First-principles data

WC gives orthorhombic ordered LaZn3Si0.5Ge0.5 [Amm2] a computed band gap of 0.00 eV.
DFT (r2SCAN) predicts that the (100) surface of Na4InBr5 [I4/m] (14.4 Å film) has an electron affinity of 1.77 eV.
DFT-PBEsol predicts that Mn6Ge2P [P-62m] (remark: doubtful: it relaxed to a cell whose proportions differ from the given one's by over 8%) has a density of states within about 0.2 eV of the Fermi level of 0.765 states/eV per atom, a spin polarisation near the Fermi level of 58.84 %, a shear modulus (Hill average) of 82.82 GPa, a Young's modulus (Hill average) of 217.5 GPa, an elastic constant C11 of 315.6 GPa and an elastic constant C12 of 135.2 GPa.
LAK gives a neutral vacant nitrogen site (Va_N) (2-fold site) in orthorhombic HPN2 [P2_12_12_1] (32-atom cell, chemical potentials of the pure elements) (remark: doubtful: it includes the strain energy of another functional's geometry) a defect formation energy of 3.48 eV.
vdW-DF3-opt1 predicts that monoclinic Mo8Nb2Hf [C2/m] has a computed band gap of 0.00 eV.
vdW-DF3-opt1 gives the (010) surface of Rh2AgZn3 [Cmmm] (6.3 Å film) a work function of 5.05 eV.
DFT (r2SCAN) gives the monoclinic Sc2Te(100) surface [C2/m] (film thickness 7.5 Å) a work function of 3.60 eV.
hybrid DFT (HSE06) gives monoclinic BiBa2As5 [Cm] (remark: doubtful: it includes the strain energy of another functional's geometry) an energy of mixing from BaAs3 and BaBi3 in the C2/m structure of 5.983 meV/atom.